Computed values

formula; space group; functional; local magnetic moment on Ir [μB]
HgIr(PO4)2; No. 12; DFT-r2SCAN; 0.42